DFT results

DFT-PBEsol run on InAl3Sb4 (space group Pmm2) finished: lowest optical phonon at the zone centre (negative if imaginary) = 43.30 cm⁻¹
SevenNet-0 (machine-learned potential) run on Sc4HfTaCo6 (space group I4/mmm) finished: lowest optical phonon at the zone centre (negative if imaginary) = 44.66 cm⁻¹
DFT-PBEsol run on SnGeSi4 (space group Imm2, no. 44), pressurized to 2 GPa finished: lowest optical phonon at the zone centre (negative if imaginary) = 67.14 cm⁻¹, mean lattice thermal conductivity at 300 K = 41.42 W/(m K), mean lattice thermal conductivity at 300 K with a single isotope of each element = 46.35 W/(m K)
DFT-PBEsol run on zirconium monogermanide (space group Cmcm, no. 63), -1.5% (001) biaxial strain finished: lowest optical phonon at the zone centre (negative if imaginary) = 110.6 cm⁻¹
DFT-PBEsol run on Zn2STe (space group P3m1, no. 156), uniaxial strain ε = +1% along [11-20] finished: lowest optical phonon at the zone centre (negative if imaginary) = 34.26 cm⁻¹
DFT-PBEsol run on Mg2Mn3O8 (space group P6_3mc, no. 186) (remark: doubtful: the cells may differ in a second way, such as a distortion that only some of them made, so their differences needn't come from the stated change) finished: lowest optical phonon at the zone centre (negative if imaginary) = 90.60 cm⁻¹
DFT-PBEsol run on MgGa2GeN4 (space group I-42m) finished: lowest optical phonon at the zone centre (negative if imaginary) = 200.9 cm⁻¹, mean electronic relative permittivity = 5.606, mean lattice thermal conductivity at 300 K = 81.47 W/(m K), lattice thermal conductivity across the c axis at 300 K = 81.51 W/(m K), lattice thermal conductivity along the c axis at 300 K = 81.40 W/(m K), mean lattice thermal conductivity at 300 K with a single isotope of each element = 88.49 W/(m K)
DFT-PBEsol run on In2GaAlO6 (space group P-6m2, no. 187), +1.6% (0001) biaxial strain finished: lowest optical phonon at the zone centre (negative if imaginary) = 87.86 cm⁻¹, mean lattice thermal conductivity at 300 K = 16.79 W/(m K), lattice thermal conductivity across the c axis at 300 K = 17.24 W/(m K), lattice thermal conductivity along the c axis at 300 K = 15.88 W/(m K), mean lattice thermal conductivity at 300 K with a single isotope of each element = 16.83 W/(m K)